Computed values

Calculations on a Ga atom (bonded to 4 O; 3.45 Å from the defect) at interstitial H (charge -1; as a hydroxyl; nearest metals Ga at 2.4 Å, Ga at 2.5 Å, In at 2.5 Å, Ga at 3.3 Å and Ga at 3.5 Å) in non-crystalline In–Ga–Zn oxide with [In]:[Ga]:[Zn] = 1:4:1 with HSE06 on r²SCAN geometries (remark: such values missed their lab check; a learned potential made the glass; the structure isn't a minimum in HSE06; metals trap two of the electrons, and in HSE06 such forms are almost never as stable as charge +1; includes a lasting rearrangement of the glass) yield a quadrupole coupling C_Q of ⁷¹Ga of 7.4 MHz.

With HSE06 on r²SCAN geometries, we obtain for a Ga atom (bonded to 4 O at 1.83 to 1.90 Å) in non-crystalline In–Ga–Zn oxide with [In]:[Ga]:[Zn] = 1:3:2 (defect-free, melt-quenched sample 6) (remark: such values missed their lab check; a learned potential made the glass) a quadrupole coupling C_Q of ⁷¹Ga of 13.5 MHz.

Calculations on a Ga atom (bonded to 4 O; 3.71 Å from the defect) at an O vacancy holding one H (charge -1; as H on metal; the missing O was bonded to 1 In, 1 Ga and 1 Zn; nearest metals Ga at 1.8 Å, Zn at 2.1 Å, In at 2.6 Å, Zn at 3.0 Å and Ga at 3.2 Å) in amorphous In-Ga-Zn oxide (In:Ga:Zn = 1:2:1) with DFT-r2SCAN (remark: such values missed their lab check; a learned potential made the glass; it may ionize in a larger cell; metals trap two of the electrons, and in HSE06 such forms are almost never as stable as charge +1; the sign means little, as η is near 1) yield a quadrupole coupling C_Q of ⁷¹Ga of -17.1 MHz and a field-gradient asymmetry η of 0.90.

Calculations on a Ga atom (bonded to 4 O; 3.82 Å from the defect) at interstitial H (charge -1; as H on metal; nearest metals Ga at 1.6 Å, Ga at 2.7 Å, Ga at 3.2 Å, Ga at 3.2 Å and Zn at 3.4 Å) in amorphous Ga-Zn oxide (Ga:Zn = 5:1) with LAK on r²SCAN geometries (remark: such values missed their lab check; a learned potential made the glass; usually not the lowest form at this charge; includes a lasting rearrangement of the glass) yield a quadrupole coupling C_Q of ⁷¹Ga of 25.5 MHz.